Computed values

compound & system & functional & remark & result \\
\hline
amorphous SiO$_2$ with a surface OH density of 4.1 nm⁻² & C atom (in C4H10OSi; bonded to 2 H and 2 C) of the adsorbed product of the step O-H* + O-Si(nPr)(OMe)2* → (O)2Si(nPr)(OMe)* + MeOH (earlier: Si(nPr)(OMe)3 binds at O-H and loses OMe as MeOH), coverage 0.69 × 10¹⁴ cm⁻² & PBEsol ΔSCF on r²SCAN+rVV10 geometries & not checked against measurements; one small patch, and a learned potential made the glass; the surface is metastable, as it has a lower form; the product may have lower forms & core-level C 1s binding-energy shift (relative to C bonded to 2 H and 2 C in gaseous Si(nPr)(OMe)3) 0.21 eV \\
bare monoclinic HfO2(-111) & C atom (bonded to 2 H, C and Ga; C-C 1.53 Å, C-Ga 2.00 Å) of intact adsorbed GaEt3, coverage 0.76 per nm² & HSE06 ΔSCF on r²SCAN+rVV10 geometries & not checked against measurements & core-level C 1s binding-energy shift (relative to C bonded to 2 H, C and Ga in gaseous GaEt3) -0.79 eV \\
Ru(0001) with a quarter monolayer of atomic oxygen adsorbed at hcp hollows in a (2×2) arrangement & C atom (bonded to 3 H and C) of intact adsorbed EtSH, coverage 0.99 × 10¹⁴ cm⁻² & PBEsol ΔSCF on r²SCAN+rVV10 geometries & not checked against measurements & core-level C 1s binding-energy shift (relative to C bonded to 3 H and C in gaseous EtSH, after adding the adsorbate-free surface's work function) -0.95 eV \\